splitting of SiH₂CH₃* into CH₃* and SiH₂* on the Mo₅Si₃(110) surface with silicon as the outermost layer | harmonic transition-state theory on optB88-vdW//rev-vdW-DF2 (remark: the same calculation in rev-vdW-DF2 missed its lab check on barriers) | log10 k_f(200 °C) in s⁻¹: -6.9 | log10 k_f(300 °C) in s⁻¹: -3.5 | log10 k_f(400 °C) in s⁻¹: -1.2 | log10 of the reverse rate constant in s⁻¹ at 300 °C, per site at unit coverages: 0.8
reaction Mo(CH2CHCH2)Cp(CO)2* → Mo(CH2CHCH2)Cp(CO)* + CO* on Mo(110) | harmonic transition-state theory on r2SCAN+rVV10//rev-vdW-DF2 (remark: the same calculation in rev-vdW-DF2 missed its lab check on barriers; it probably has a faster way to split) | log10 k_f(200 °C) in s⁻¹: 8.5 | log10 k_f(300 °C) in s⁻¹: 9.3 | log10 k_f(400 °C) in s⁻¹: 9.9 | log10 of the reverse rate constant in s⁻¹ at 300 °C, per site at unit coverages: 7.5 | log10 of the reaction probability per gas-surface collision at 300 °C: 0.0
reaction Ti(CH3CH(CH3)O)4* → Ti(CH3CH(CH3)O)3* + CH3CH(CH3)O* on Si-terminated C54-TiSi2(111) precovered with 17.6 Ti per nm², 1.82 nm² cell | harmonic transition-state theory on rev-vdW-DF2 (remark: this method missed its lab check on clean surfaces' barriers; an adsorbed state may be short-lived; only an estimate, as no saddle converged; may be too fast, as any rise to the separated fragments isn't counted) | log10 k_f(200 °C) in s⁻¹: 9.7 | log10 k_f(300 °C) in s⁻¹: 10.2 | log10 k_f(400 °C) in s⁻¹: 10.5
the reaction Mo((CH3)3CN)2(N(CH3)2)* → Mo((CH3)3CN)2* + N(CH3)2* on Si-terminated hexagonal MoSi2(10-11) | harmonic transition-state theory on RPBE//rev-vdW-DF2 | log10 k_f(200 °C) in s⁻¹: 9.6 | log10 k_f(300 °C) in s⁻¹: 10.2 | log10 k_f(400 °C) in s⁻¹: 10.6 | log10 of the reverse rate constant in s⁻¹ at 300 °C, per site at unit coverages: 8.6
surface decomposition of SiBr₃N(CH₃)₂* to SiBr₂N(CH₃)₂* + Br* on the Si termination of TaSi₂(101̄2) | harmonic transition-state theory on rev-vdW-DF2 (remark: this method missed its lab check on barriers) | log10 k_f(200 °C) in s⁻¹: 8.3 | log10 k_f(300 °C) in s⁻¹: 9.0 | log10 k_f(400 °C) in s⁻¹: 9.5 | log10 of the reverse rate constant in s⁻¹ at 300 °C, per site at unit coverages: -4.4 | log10 of the reaction probability per gas-surface collision at 300 °C: -2.9
reaction CH4* → CH3* + H* on Al-terminated RuAl(100) precovered with 7.4 CH3 per nm², 1.07 nm² cell | harmonic transition-state theory on rev-vdW-DF2 (remark: this method missed its lab check on clean surfaces' barriers; the layer rearranges into a higher form than its reference, and a lower one may exist) | log10 k_f(200 °C) in s⁻¹: -7.9 | log10 k_f(300 °C) in s⁻¹: -4.8 | log10 k_f(400 °C) in s⁻¹: -2.7 | log10 of the reverse rate constant in s⁻¹ at 300 °C, per site at unit coverages: 3.9 | log₁₀ of the reaction probability per gas-surface collision at 300 °C, without blocking by the layer: -16.4
Ru(CH₂CHCHCH₂)* → Ru* + CH₂CHCHCH₂* on the Ru(0001) surface | harmonic transition-state theory on rev-vdW-DF2 (remark: this method missed its lab check on barriers) | log10 k_f(200 °C) in s⁻¹: 8.5 | log10 k_f(300 °C) in s⁻¹: 9.2 | log10 k_f(400 °C) in s⁻¹: 9.7 | log10 of the reverse rate constant in s⁻¹ at 300 °C, per site at unit coverages: 7.3
decomposition of adsorbed Al(CH₃)I₂ to adsorbed AlI₂ and adsorbed CH₃ on the Cu(111) surface | harmonic transition-state theory on rev-vdW-DF2 (remark: this method missed its lab check on barriers) | log10 k_f(200 °C) in s⁻¹: -1.1 | log10 k_f(300 °C) in s⁻¹: 1.2 | log10 k_f(400 °C) in s⁻¹: 2.8 | log10 of the reverse rate constant in s⁻¹ at 300 °C, per site at unit coverages: 10.5 | log10 of the reaction probability per gas-surface collision at 300 °C: 0.0
CH₂F₂* → CHF₂* + H* on Rh(111) | harmonic transition-state theory on r2SCAN+rVV10//rev-vdW-DF2 (remark: the same calculation in rev-vdW-DF2 missed its lab check on barriers; the slab's lower magnetic state isn't used) | log10 k_f(200 °C) in s⁻¹: 6.9 | log10 k_f(300 °C) in s⁻¹: 7.8 | log10 k_f(400 °C) in s⁻¹: 8.4 | log10 of the reverse rate constant in s⁻¹ at 300 °C, per site at unit coverages: 4.3 | log10 of the reaction probability per gas-surface collision at 300 °C: -4.3
the reaction Co(cyclo[C(CHCH3)CHCHCHCH])* → Co* + cyclo[C(CHCH3)CHCHCHCH]* on Al/Co-terminated CoAl(110) | harmonic transition-state theory on r2SCAN+rVV10//rev-vdW-DF2 (remark: the same calculation in rev-vdW-DF2 missed its lab check on barriers; the energy of spin polarization is rev-vdW-DF2's; the program warned about an electronic state; may be too high, as its change with spin is borrowed; the barrier may be far too high, as the path may not begin at the reactant's lowest pose; the slab's lower magnetic state isn't used) | log10 k_f(200 °C) in s⁻¹: -0.1 | log10 k_f(300 °C) in s⁻¹: 2.2 | log10 k_f(400 °C) in s⁻¹: 3.8 | log10 of the reverse rate constant in s⁻¹ at 300 °C, per site at unit coverages: 8.0
elementary step SiBrCl* → SiCl* + Br* on the Si-terminated (210) surface of HfSi (cell with b < c < a) | harmonic transition-state theory on optB88-vdW//rev-vdW-DF2 (remark: the same calculation in rev-vdW-DF2 missed its lab check on barriers) | log10 k_f(200 °C) in s⁻¹: 12.1 | log10 k_f(300 °C) in s⁻¹: 12.2 | log10 k_f(400 °C) in s⁻¹: 12.3 | log10 of the reverse rate constant in s⁻¹ at 300 °C, per site at unit coverages: 9.7
the reaction SiH3SiHSiH3* → SiH3SiH* + SiH3* on Si-terminated PtSi(011) (axes b < a < c) | harmonic transition-state theory on r2SCAN+rVV10//rev-vdW-DF2 (remark: the same calculation in rev-vdW-DF2 missed its lab check on barriers; an earlier saddle may be higher) | log10 k_f(200 °C) in s⁻¹: 4.3 | log10 k_f(300 °C) in s⁻¹: 5.7 | log10 k_f(400 °C) in s⁻¹: 6.6 | log10 of the reverse rate constant in s⁻¹ at 300 °C, per site at unit coverages: 1.7